Calculations on the reaction RuCp2 → C10H9Ru* + H* (by C-H scission, on the surface's metal atoms; RuCp2 = bis(cyclopentadienyl)ruthenium) at a full inhibitor layer of butanethiol (bound by BuSH → C4H9S* + ½ H2; 5.6 per nm²), less one molecule per cell, on clean TiN(100) surface (1.78 nm² periodic slab model) with rev-vdW-DF2//r2SCAN+rVV10 (remark: not checked against measurements; from a constrained structure, not a true saddle; the reference layer relaxed to a lower form) yield an ETS relative to the separated reactants of 3.80 eV, an activation energy from the adsorbed state of 4.27 eV and a change in transition-state energy on inhibition, inhibited minus uninhibited, most favourable site on each surface of 2.96 eV. With HSE06 ΔSCF on r2SCAN geometries, we obtain for a Cl_O center in corundum (alumina) (charge +1, atom: Al with 5 O at 1.77 to 2.05 Å and 1 Cl at 2.26 Å, 2.3 Å from the defect) (remark: such values missed their lab check, which had only other elements) an Al 2p core-electron binding energy shift (ΔCEBE) relative to the pristine lattice of 0.67 eV. Calculations on the reaction O-H* + WF6 → O-WF5* + HF on methyl-terminated amorphous SiO2 with residual OH (2.8 Si-CH3 and 1.4 OH per nm²), a model of SiOCH (1.45 nm² slab cell, gas phase at 10 Pa) with transition-state theory on ωB97M-V//r2SCAN+rVV10 (remark: r2SCAN+rVV10 missed its lab check on sticking probabilities; one patch of a glass that a learned potential made; the slab may have a lower form) yield a log10(net TOF / s⁻¹) at 150 °C, without competing reactions of -5.8, a log10(net TOF / s⁻¹) at 250 °C, without competing reactions of -4.8, a log10(net TOF / s⁻¹) at 350 °C, without competing reactions of -4.1 and a log10(net TOF / s⁻¹) at 450 °C, without competing reactions of -3.5. With rev-vdW-DF2//r2SCAN+rVV10, we obtain for the removal of one surface atom as Ni(g) on bare Ni(111) following hydrogen adsorption, 4.8 × 10¹⁴ cm⁻² H added (in-plane supercell area: 0.62 nm2) (remark: not checked against measurements; an upper bound; its electronic state is in doubt) an E_removal (easiest site found, any ligands from the surface) of 5.93 eV. With HSE06 ΔSCF, we obtain for an Al atom (bonded to 6 O at 1.84 to 2.02 Å; 1.2 Å into the amorphous Al2O3 from the interface) in a stack of amorphous Al2O3 on amorphous In3GaZn2O8 (remark: atoms' shifts narrowly missed their lab check; one small model of the interface; the frozen core made Al's shifts 12% off in test molecules) an Al 2p core-electron binding energy shift (ΔCEBE), with the a-Al2O3 interior average set to zero of -0.34 eV. Calculations on Mg on C's site in C (Fd-3m) (charge -1, spin 1/2, about C3v symmetry, nucleus: C with 3 C at 1.48 to 1.49 Å and 1 Mg at 1.88 Å, with the most spin) with DD-PBE0 on HSE06 geometries yield an A_iso(¹³C) of 68.3 MHz, a dipolar ¹³C hyperfine coupling constant T (A∥ = a_iso + 2T) of 61.4 MHz and a net spin within the atom's Voronoi cell of 0.493 electrons. Calculations on a P_N center in beta-silicon nitride (N site, CN = 3 (Si), d_avg = 1.74 Å, M = 0 μB (q = 0), 1 μB (q = -1)) with r2SCAN (remark: one charge is never the lowest (negative U); from an extrapolated curve; such barriers missed their lab check, and real ones can be far lower) yield an Eb,n (classical, CC diagram, q = 0 before capture) of 0.23 eV, a Marcus barrier height for electron trapping at the defect with charge 0 of 0.25 eV and a ΔEb for h⁺ capture (Marcus), initial charge state -1 of 1.25 eV. Calculations on regular bond between two silicon atoms near the Si(001)/Si4O5N2 interface (1.0 Å into the Si from interface 1, total charge 0, reaction: Si-Si + H2O → Si-OH + H-Si) with RPBE + transition-state theory with a kT/h prefactor (remark: one path at one site in one model; not checked against measurements) yield a decadic logarithm of the forward rate constant in 1/s, corrected for zero-point energy, at 125 °C of -11.8, a decadic logarithm of the forward rate constant in 1/s, corrected for zero-point energy, at 400 °C of -1.4, a log10 k_−1 (k_−1 in s⁻¹, reverse step, ZPE-corrected) at 125 °C of -7.2 and a log10 k_−1 (k_−1 in s⁻¹, reverse step, ZPE-corrected) at 400 °C of 1.3. With LAK on r2SCAN geometries, we obtain for a Zn atom (bonded to 5 O; 3.17 Å from the defect) at an O vacancy (charge +2; the missing O was bonded to 2 In, 1 Ga and 1 Zn; nearest metals Zn at 2.0 Å, In at 2.4 Å, Ga at 2.6 Å, In at 2.8 Å and Zn at 3.2 Å) in amorphous InGaZnO4 (cooled at 3 K/ps) (remark: such values missed their lab check; a learned potential made the glass) a C_Q(⁶⁷Zn) of -19.4 MHz. Calculations on an O atom (in Cl2HMoO; bonded to Mo) of reacted MoO2Cl2 (split into Cl2HMoO (with H from the slab, on Si) and O (on Si)) on silicon (100) surface in the 2×1 reconstruction with one hydrogen atom bonded to each dimer atom (at a coverage of 0.85/nm²) with r2SCAN on r2SCAN+rVV10 geometries (remark: other products may be lower; less sure, as electrons probably drifted into a level that the hole pulls down) yield a final-state Bader charge of O, including the core-hole charge of -0.52 e and a Bader electrons gained by the adsorbate upon core-hole creation (overestimates the charge transfer) of 0.60. Calculations on the gas-phase abstraction WH2Cp2 + OH → WHCp2 + H2O with PBE0-D3(BJ)//ωB97X-D3(BJ) (remark: the same calculation in ωB97M-V missed its lab check on transition metals' reaction enthalpies; strong spin-orbit coupling is left out) yield a ΔHr(T = 298 K) of -181.9 kJ mol⁻¹. With HSE06, we obtain for substitutional N on an O site near the amorphous HfO2/amorphous InGaZn4O7 interface (in the amorphous InGaZn4O7, 2.7 Å away from interface 1) (remark: one site in one model; a metastable level; the glass itself may hold the carrier; this method missed its lab check) an ε(+1/0) − E_VBM, a-InGaZn4O7 of 1.50 eV.